{"formula": "Sn3GeO8", "sg": "P2, monoclinic", "case": "[010] axis strained uniaxially by +1%", "xc": "rSCAN", "mean atomic volume [Å3/atom]": 11.2}
{"formula": "NbLiS3", "sg": "R-3, rhombohedral", "case": "[1-100] axis strained uniaxially by +0.75%", "xc": "DFT-PBEsol", "average lateral strain [%]": -0.200}
{"formula": "Al4NP2As", "sg": "R3m", "xc": "MACE-MPA-0 (machine-learned potential)", "single-crystal elastic constant C44 [GPa]": 34.83}
{"formula": "Mg6S5Se", "sg": "P3m1, trigonal", "xc": "PBE+D3(BJ)", "computed VBM–CBM gap [eV]": 2.66}
{"formula": "TiSiC2", "sg": "P3m1, trigonal", "xc": "DFT-PBE", "computed VBM–CBM gap [eV]": 1.09}
{"formula": "berndtite (SnS2)", "sg": "P-3m1, trigonal", "case": "(0001) plane strained biaxially by -1%", "xc": "vdW-DF-cx", "energy difference ΔE with respect to the unstrained lattice [meV per atom]": 1.957, "average in-plane stress (σ_xx + σ_yy)/2 (tensile > 0) [GPa]": -1.397}
{"formula": "MoTiN2O2", "sg": "C2/m, monoclinic", "case": "(010) plane strained biaxially by +1%", "xc": "DFT-PBEsol", "mean atomic volume [Å3/atom]": 12.6}
{"formula": "CdMgS2", "sg": "R-3m, rhombohedral", "case": "[11-20] axis strained by -2.4%, remaining dimensions unchanged", "xc": "DFT-PBE", "harmonic mean of the directional hole effective masses [m_0]": 0.740, "energy difference ΔE with respect to the unstrained lattice [meV per atom]": 5.100, "uniaxial stress σ (positive in tension) [GPa]": -3.355}
{"formula": "WTe2", "sg": "Pmn21", "xc": "r2SCAN+rVV10", "near-Fermi-level density of states (DOS, window half-width ≈ 0.4 eV) [states/eV per atom]": 0.224}
{"formula": "InBTeF4", "sg": "F-43m, cubic", "xc": "DFT-PBEsol", "mass density [g/cm^3]": 5.171, "⟨d_NN⟩ [angstrom]": 1.899, "cell parameter a [angstrom]": 7.506, "average nearest-neighbor distance at the 20-coordinate Te site [angstrom]": 3.149}
{"formula": "GaRu3", "sg": "Fm-3m, cubic", "xc": "vdW-DF-C09", "remark": "doubtful: it includes the strain energy of another functional's geometry", "formation energy from the elements [eV per atom]": 0.16}
{"formula": "Ti3Zr3C4", "sg": "P3m1, trigonal", "xc": "DFT-PBEsol", "remark": "doubtful", "near-Fermi-level density of states (DOS, window half-width ≈ 0.2 eV) [states/eV per atom]": 0.252}
{"formula": "ScBAlN3", "sg": "P3m1, trigonal", "xc": "DFT-r2SCAN", "computed VBM–CBM gap [eV]": 0.74}
{"formula": "In2NSb", "sg": "P3m1, trigonal", "xc": "DFT-PBEsol", "mean atomic volume [Å3/atom]": 23.4}
{"formula": "FePt2CuO4", "sg": "C2/m, monoclinic", "case": "under biaxial strain of +3% in the (010) plane, other dimensions fixed", "xc": "PET-OMat-S (machine-learned potential)", "remark": "doubtful: it relaxed to a cell whose proportions differ from the given one's by over 8%", "energy difference ΔE with respect to the unstrained lattice [meV per atom]": 28.16, "average in-plane stress (σ_xx + σ_yy)/2 (tensile > 0) [GPa]": 12.43}
{"formula": "CuAu-I ordered GaInAs2", "sg": "P-4m2", "case": "-0.5% biaxial strain in the (001) plane", "xc": "DFT-PBEsol", "minimum optical phonon frequency ω_min at the Γ point (imaginary modes negative) [cm⁻¹]": 57.18}
{"formula": "HfTiSr2O6", "sg": "Fm-3m, cubic", "xc": "SevenNet-l3i5 (machine-learned potential)", "formation energy from the elements [eV per atom]": -3.25}
{"formula": "SiZrO4", "sg": "P21/c", "case": "at 3 GPa", "xc": "DFT-r2SCAN", "computed VBM–CBM gap [eV]": 3.21, "expt.": "SiZrO4 (amorphous) at ambient pressure: band gap = 6.0 eV"}
{"formula": "ScBi2FeO6", "sg": "R3", "case": "+1.5% biaxial strain in the (0001) plane", "xc": "PBEsol+U", "remark": "not the ground state", "computed VBM–CBM gap [eV]": 2.14}
{"formula": "C15 Ni2La", "xc": "DFT-PBE", "cell parameter a [angstrom]": 7.374, "mass density [g/cm^3]": 8.491, "⟨d_NN⟩ [angstrom]": 2.757, "smallest first-neighbour distance of lanthanum [angstrom]": 3.057, "longest La–X distance (X = first-shell neighbor) [angstrom]": 3.193, "expt.": "a = 7.34 Å (C15)"}
{"formula": "BiAg3O3", "sg": "R3c, rhombohedral", "xc": "HSE06@PBE", "computed VBM–CBM gap [eV]": 2.73}
{"formula": "TaVO4", "sg": "Cmmm, orthorhombic", "xc": "MACE-MPA-0 (machine-learned potential)", "mean atomic volume [Å3/atom]": 11.5}
{"formula": "TaPBr", "sg": "P-6m2, hexagonal", "xc": "PBE+D3(BJ)", "cell parameter a [angstrom]": 3.251, "cell parameter along the c axis [angstrom]": 12.59, "mass density [g/cm^3]": 8.411, "⟨d_NN⟩ [angstrom]": 2.585}
{"formula": "Fe2Co3Pt3", "sg": "P4mm", "case": "on the lattice of Fe2Co3Ni3", "xc": "DFT-PBE", "near-Fermi-level density of states (DOS, window half-width ≈ 0.2 eV) [states/eV per atom]": 0.865, "spin polarization around the Fermi energy [%]": 0.64, "largest local magnetic moment (spin contribution) [μ_B]": 2.587}